Calculated properties

crystal  symmetry  system  functional  remark  result
rutile tin dioxide  P4₂/mnm  Re on the Sn site, charge +2, spin 1/2, about D2h symmetry, nucleus: Re with 6 O at 1.89 to 1.94 Å, part of the defect and with the most spin  DFT-HSE06  transition-metal guests' couplings missed their lab check; the orbital term is left out, and may be large  anisotropic ¹⁸⁷Re hyperfine constant b (A∥ = a + 2b) -239 MHz
θ-Al2O3  C2/m  Mg on Al's site next to Mg on Al's site, in its lowest form at each charge  HSEsol  not checked against measurements  Ω_rel at q = 0 11.6 Å3
beta-Si3N4  P63/m  Mg on Si's site next to interstitial H, net spin 1 μB at charge 0 and 0 μB at charge -1, in a metastable form at charge -1  HISS  -  ΔQ in the one-dimensional configuration coordinate diagram (0/-1) 1.07 amu^½ Å; maximum displacement of any atom between the q = 0 and q = -1 geometries 0.11 Å
the reaction Co(tmeda)* → Co(CH3N(CH3)CH2CHN(CH3)CH3)* + H* on Co/Si-terminated CoSi2(110)  -  tmeda: tetramethylethylenediamine  harmonic transition-state theory on RPBE//rev-vdW-DF2  -  log10(k_f/s⁻¹) at 200 °C 8.4; log10(k_f/s⁻¹) at 300 °C 9.4; log10(k_f/s⁻¹) at 400 °C 10.1; log10 of the reverse reaction rate per site in s⁻¹ at unit coverages and 300 °C 7.4
a-In-Ga-O (cation ratio In:Ga = 2:1)  -  Ga atom (bonded to 4 O at 1.86 to 1.89 Å), non-defective cell, melt-quench realization 7  DFT-r2SCAN  such values missed their lab check; a learned potential made the glass  ⁷¹Ga quadrupole coupling constant (C_Q) -15.4 MHz; EFG tensor asymmetry 0.69
CH₂C(O)CHC(O)O(a) → CHC(O)CHC(O)O(a) + H(a) on the Pt(111) facet  -  -  rev-vdW-DF2  not checked against measurements  ΔE of reaction with adsorbates at infinite separation 0.31 eV
dissociative electron ionisation of isolated Mn(CF₃)(CO)₄ (products: Mn(CF₃)(CO)₃, CO⁺, 2 e⁻)  -  -  r2SCAN-D4//ωB97X-D3(BJ)  not checked against measurements  reaction threshold energy from thermochemistry at 0 K 15.48 eV
α-quartz SiO2  P3221  C on O's site next to interstitial Li, net spin 1 μB at charge 0 and 0 μB at charge -1  DD-r2SCAN  -  ΔQ in the one-dimensional configuration coordinate diagram (0/-1) 2.01 amu^½ Å; maximum displacement of any atom between the q = 0 and q = -1 geometries 0.15 Å